Relaxed structures from a DFT study of P on Ga's site in GaP (F-43m)

They can include metastable forms, forms that only their symmetry keeps from distorting, and reference structures, such as a clean host or a free molecule. Many lattices were held, and may come from another functional. Learned potentials proposed many of the starting structures, and made any amorphous part.

A supercell with the defect (31 Ga and 33 P atoms), relaxed in r2SCAN:
64
Lattice="0 0 10.9039 0 10.9039 0 -10.9039 0 0" pbc="T T T"
Ga -5.471 0.008 0.009
Ga -2.766 2.765 0
Ga -0.009 5.471 0.009
P -0.693 0.693 0.715
P -9.517 6.831 1.332
P -6.832 9.517 1.331
P -9.581 1.378 1.369
P -4.107 1.369 1.366
P -6.836 4.072 1.355
P -1.37 4.107 1.366
P -4.072 6.837 1.355
P -1.377 9.581 1.37
Ga -5.467 2.729 2.726
Ga -8.188 5.46 2.713
Ga -2.729 5.467 2.726
Ga -10.85 8.182 2.714
Ga -5.461 8.187 2.713
Ga -8.183 10.852 2.713
Ga -2.775 0.012 2.767
Ga -0.014 2.773 2.766
P -6.836 1.359 4.076
P -1.369 1.368 4.104
P -9.534 4.117 4.112
P -4.085 4.085 4.089
P -6.803 6.803 4.07
P -1.359 6.836 4.076
P -9.538 9.539 4.111
P -4.118 9.533 4.112
Ga -5.448 5.448 5.445
Ga -8.157 8.159 5.447
Ga -0.012 0.011 5.469
Ga -8.185 2.721 5.453
Ga -2.725 2.725 5.468
Ga -10.901 5.466 5.469
Ga -2.721 8.185 5.453
Ga -5.467 10.901 5.47
P -9.511 1.336 6.823
P -4.067 1.355 6.844
P -6.804 4.073 6.805
P -1.355 4.067 6.844
P -9.526 6.812 6.813
P -4.073 6.804 6.806
P -6.812 9.527 6.814
P -1.335 9.511 6.823
Ga -10.837 2.709 8.185
Ga -5.455 2.718 8.181
Ga -8.159 5.451 8.162
Ga -2.719 5.455 8.182
Ga -10.805 8.22 8.214
Ga -5.45 8.16 8.162
Ga -8.222 10.806 8.215
Ga -2.707 10.838 8.186
P -6.821 1.33 9.51
P -9.534 4.107 9.545
P -4.112 4.112 9.535
P -6.817 6.817 9.533
P -1.33 6.821 9.51
P -4.106 9.535 9.545
P -1.342 1.343 9.594
P -9.649 9.647 9.621
Ga -8.17 2.708 10.844
Ga -8.235 8.233 10.798
Ga -2.707 8.171 10.844
Ga -5.469 5.469 10.902

A supercell with the defect (31 Ga and 33 P atoms), relaxed in HSE06:
64
Lattice="0 0 10.9039 0 10.9039 0 -10.9039 0 0" pbc="T T T"
Ga -5.47 0.01 0.011
Ga -5.468 5.468 0
Ga -0.009 5.471 0.011
P -0.695 0.694 0.715
P -9.516 6.831 1.332
P -6.831 9.517 1.332
P -9.585 1.372 1.364
P -4.103 1.367 1.364
P -6.837 4.07 1.355
P -1.367 4.103 1.364
P -4.07 6.837 1.355
P -1.372 9.584 1.365
Ga -5.463 2.727 2.725
Ga -8.186 5.459 2.714
Ga -2.727 5.464 2.725
Ga -10.849 8.183 2.714
Ga -5.459 8.186 2.714
Ga -8.183 10.849 2.714
Ga -2.77 0.009 2.764
Ga -0.01 2.769 2.764
P -6.836 1.359 4.073
P -1.367 1.366 4.1
P -9.535 4.116 4.111
P -4.085 4.085 4.089
P -6.804 6.804 4.07
P -1.359 6.836 4.073
P -9.54 9.54 4.112
P -4.117 9.534 4.112
Ga -5.448 5.448 5.446
Ga -8.159 8.159 5.449
Ga -0.011 0.012 5.469
Ga -8.184 2.721 5.453
Ga -2.724 2.723 5.466
Ga -10.902 5.466 5.47
Ga -2.721 8.184 5.453
Ga -5.466 10.902 5.47
P -9.51 1.336 6.823
P -4.066 1.356 6.844
P -6.805 4.075 6.806
P -1.356 4.066 6.844
P -9.528 6.814 6.814
P -4.074 6.805 6.806
P -6.814 9.529 6.815
P -1.336 9.511 6.823
Ga -10.836 2.709 8.186
Ga -5.454 2.719 8.182
Ga -8.159 5.453 8.163
Ga -2.719 5.454 8.182
Ga -10.805 8.224 8.219
Ga -5.453 8.16 8.162
Ga -8.224 10.805 8.22
Ga -2.709 10.836 8.186
P -6.822 1.331 9.51
P -9.536 4.11 9.544
P -4.111 4.111 9.536
P -6.818 6.818 9.536
P -1.331 6.822 9.51
P -4.109 9.536 9.544
P -1.338 1.339 9.595
P -9.658 9.657 9.631
Ga -8.173 2.71 10.841
Ga -8.237 8.237 10.798
Ga -2.71 8.173 10.841
Ga -2.76 2.76 10.902

A supercell with the defect (31 Ga and 33 P atoms), relaxed in PBEsol:
64
Lattice="0 0 10.9039 0 10.9039 0 -10.9039 0 0" pbc="T T T"
Ga -5.471 0.009 0.011
Ga -0.009 5.471 0.011
P -0.707 0.707 0.737
P -9.515 6.833 1.33
P -6.834 9.517 1.33
P -9.569 1.379 1.367
P -4.1 1.367 1.362
P -6.834 4.071 1.355
P -1.368 4.101 1.362
P -4.072 6.835 1.355
P -1.378 9.569 1.366
Ga -5.461 2.727 2.723
Ga -8.187 5.46 2.713
Ga -2.728 5.461 2.724
Ga -10.853 8.179 2.717
Ga -5.461 8.187 2.713
Ga -8.18 10.853 2.718
Ga -2.772 0.004 2.762
Ga -0.005 2.772 2.761
P -6.832 1.362 4.076
P -1.364 1.364 4.092
P -9.533 4.119 4.113
P -4.084 4.083 4.089
P -6.803 6.803 4.07
P -1.362 6.832 4.076
P -9.539 9.539 4.113
P -4.119 9.533 4.113
Ga -5.448 5.448 5.446
Ga -8.158 8.158 5.447
Ga -0.012 0.013 5.468
Ga -8.184 2.722 5.453
Ga -2.72 2.72 5.461
Ga -10.902 5.467 5.473
Ga -2.722 8.184 5.453
Ga -5.467 10.901 5.473
P -9.508 1.335 6.822
P -4.064 1.356 6.843
P -6.805 4.075 6.806
P -1.357 4.064 6.843
P -9.528 6.817 6.817
P -4.075 6.805 6.806
P -6.817 9.528 6.817
P -1.335 9.508 6.823
Ga -10.834 2.71 8.184
Ga -5.454 2.719 8.18
Ga -8.16 5.453 8.163
Ga -2.72 5.453 8.18
Ga -10.803 8.227 8.221
Ga -5.453 8.16 8.162
Ga -8.228 10.803 8.221
Ga -2.71 10.834 8.185
P -6.82 1.328 9.505
P -9.534 4.11 9.546
P -4.112 4.112 9.535
P -6.823 6.823 9.535
P -1.328 6.819 9.505
P -4.11 9.533 9.546
P -1.329 1.329 9.587
P -9.676 9.675 9.641
Ga -8.165 2.71 10.84
Ga -8.244 8.244 10.794
Ga -2.71 8.164 10.84
Ga -2.757 2.757 10.894
Ga -5.47 5.471 10.902

A supercell with the defect (31 Ga and 33 P atoms), relaxed in RPBE:
64
Lattice="0 0 10.9039 0 10.9039 0 -10.9039 0 0" pbc="T T T"
Ga -5.471 0.01 0.011
Ga -5.473 5.473 0.001
Ga -0.01 5.472 0.011
P -0.706 0.706 0.733
P -9.513 6.832 1.329
P -6.832 9.514 1.329
P -9.571 1.369 1.359
P -4.098 1.366 1.361
P -6.835 4.068 1.354
P -1.366 4.1 1.361
P -4.068 6.835 1.354
P -1.369 9.571 1.359
Ga -5.46 2.726 2.722
Ga -8.186 5.459 2.712
Ga -2.726 5.46 2.723
Ga -10.849 8.18 2.714
Ga -5.459 8.185 2.712
Ga -8.18 10.849 2.714
Ga -2.773 0 2.762
Ga 0 2.772 2.761
P -6.833 1.36 4.073
P -1.363 1.363 4.091
P -9.533 4.121 4.116
P -4.08 4.08 4.089
P -6.802 6.801 4.07
P -1.36 6.834 4.072
P -9.539 9.539 4.114
P -4.122 9.532 4.116
Ga -5.446 5.446 5.444
Ga -8.158 8.158 5.447
Ga -5.471 0 5.475
Ga -0.013 0.013 5.468
Ga -8.183 2.721 5.452
Ga -2.719 2.718 5.461
Ga 0 5.471 5.475
Ga -2.721 8.183 5.452
P -9.506 1.334 6.822
P -4.062 1.355 6.844
P -6.804 4.075 6.805
P -1.355 4.062 6.844
P -9.529 6.822 6.821
P -4.074 6.804 6.805
P -6.822 9.529 6.822
P -1.333 9.507 6.822
Ga -10.832 2.709 8.184
Ga -5.453 2.719 8.179
Ga -8.16 5.453 8.161
Ga -2.719 5.453 8.179
Ga -10.799 8.238 8.23
Ga -5.454 8.16 8.161
Ga -8.238 10.799 8.231
Ga -2.709 10.832 8.184
P -6.819 1.326 9.503
P -9.535 4.111 9.546
P -4.114 4.114 9.535
P -6.826 6.826 9.536
P -1.326 6.819 9.503
P -4.111 9.534 9.546
P -1.324 1.324 9.587
P -9.695 9.694 9.666
Ga -8.166 2.708 10.836
Ga -2.708 8.166 10.836
Ga -8.251 8.251 10.791
Ga -2.756 2.757 10.889
